Simulation summary

gaseous BCl2 (name: boron dichloride) was studied in CCSD(T)//ωB97X-D3(BJ) (remark: not checked against measurements), where its vertical ionization energy equals 8.77 eV, its electron affinity at the fixed neutral geometry equals 0.75 eV, its EA_adiab equals 1.43 eV and its vertical detachment energy of the anion equals 2.21 eV. CH2* on mixed Ru/Si-terminated RuSi(110) (CsCl structure) was studied in rev-vdW-DF2 (remark: this method missed its lab check), where its formation energy w.r.t. CH4(g) + H2(g) equals 1.27 eV. Pivalic acid adsorbed on clean Cu(111) (in-plane cell area 0.88 nm², pressure of the gas 10 Pa) was studied in transition-state theory on optB88-vdW//r2SCAN+rVV10 (remark: not checked against measurements), where its log10(θ) at adsorption-desorption equilibrium for the intact molecule, 250 °C, reactions ignored equals -6.5. Within PBE0-D3(BJ) on r2SCAN+rVV10 geometries, one Xe atom in PSG with a 1:8 P:Si atomic ratio (modeled as Si32P4O74) (remark: not checked against measurements; the glass is a bond-switching model; in some cells the gas only turns or shifts at the saddle, or counted from a lower form of the glass) is found to have a median activation energy of permeability for 5 model cells (peak of the lowest-barrier path across the glass, gas-phase reference) of 2.23 eV and a median diffusion barrier over 5 cells (highest point on the lowest-barrier path through the glass, relative to the lowest-energy site) of 2.32 eV. Within hybrid DFT (HSE06), wurtzite AlN with B on 4.17% of the cation sites (stress-free, one quasi-random Al46B2N48 cell) (remark: the same calculation in r2SCAN+rVV10 missed its lab check) is found to have a square of the thickness-mode electromechanical coupling factor kt of 6.6 %. An O atom (neighbours Zn at 1.87 Å (which has 3 O), Zn at 2.00 Å (5 O), Zn at 2.01 Å (4 O), In at 2.26 Å (6 O); 3.16 Å from the defect) at an O vacancy (charge 0; the missing O was bonded to 1 In and 3 Zn; nearest metals Zn at 1.7 Å, Zn at 1.8 Å, In at 2.0 Å, Zn at 2.4 Å and In at 3.3 Å) in amorphous In-Zn oxide (In:Zn = 1:3) was studied in r2SCAN with a full core hole (remark: such values missed their lab check; a learned potential made the glass), where its shift in the O K-edge absorption threshold with respect to the same atom without the defect equals -0.47 eV and its O K-edge XAS spectral centroid relative to that of the same atom in the absence of the defect equals 0.12 eV. Within DFT (r2SCAN), an O atom (bonded to 2 In, 1 Ga and 1 Zn; 3.43 Å from the defect) at an O vacancy (charge 0; the missing O was bonded to 3 In; nearest metals In at 1.3 Å, In at 1.9 Å, In at 2.6 Å, In at 3.6 Å and Zn at 3.8 Å) in amorphous In-Ga-Zn oxide (In:Ga:Zn = 3:1:2) (remark: not checked against measurements; a learned potential made the glass; with the core hole its sign may differ) is found to have an initial-state O 1s binding energy relative to the average for oxygen in the defect-free film of 0.47 eV and an initial-state O 1s core-level binding energy shift relative to the same atom in the defect-free structure of -0.04 eV. A Cl atom (bonded to Ga of the surface) of reacted SiH2Cl2 (split into ClH2Si (on O) and Cl (on Ga)) on OH-terminated amorphous InGaZnO4 (6.9 OH nm⁻²) (θ = 0.86 nm⁻²) was studied in PBEsol ΔSCF on r2SCAN+rVV10 geometries (remark: not checked against measurements; one small patch, and a learned potential made the glass; the surface is metastable, as it has a lower form; other products may be lower), where its Cl 2p3/2 core-level shift with respect to Si-bound Cl in gaseous SiH2Cl2 equals -2.97 eV. As on C's site in C (Fd-3m) (charge 0, spin 1/2, about C3v symmetry, nucleus: C with 4 C at 1.54 to 1.56 Å, 2.93 Å from the atom with the most spin, mean of 3 alike) was studied in r2SCAN on HSE06 geometries (remark: the cell is far too small for this state), where its ∫(ρ↑ − ρ↓) dV over the atom's Voronoi cell equals 0.007 electrons. Within r2SCAN+rVV10, the etch step (*Si)2(*SiH)GeH + H2O2(g) → (*Si)(*SiH)GeH(OH) + *Si(OH) (H2O2 breaking the Ge-Si back bond; Ge in place of the reacting Si atom) on Si(100)(2×1)-H, one H atop each dimer atom (1.18 nm² supercell) is found to have a change in zero-point energy on adsorption, before reaction of 0.04 eV and a zero-point energy correction to the reaction energy, from separated reactants to product of 0.05 eV. a free-standing Hf0.5Zr0.5O2 slab (parent phase: tetragonal P42/nmc, orientation: (112), cation layers: 8) (3.6 x 3.6 x 5.2 Å reference cell for hkl, interleaved Hf and Zr planes, top and bottom surfaces each with 4 H2O adsorbed per 37 Å² cell) was studied in r2SCAN on r2SCAN+rVV10 geometries (remark: not checked against measurements), where its parent-crystal ΔE vs. bulk monoclinic (P21/c) equals 114.1 meV per cation. Within harmonic transition-state theory on RPBE//rev-vdW-DF2, the reaction MoCl4* → MoCl3* + Cl* on Mo(110) precovered with 14.3 Zn per nm² (1.12 nm² cell) (remark: may be too fast, as any rise to the separated fragments isn't counted) is found to have a log10(kf/s⁻¹) at 200 °C of 6.5, a log10(kf/s⁻¹) at 300 °C of 7.7, a log10(kf/s⁻¹) at 400 °C of 8.5 and a log10 of the reactive sticking coefficient at 300 °C of -5.5.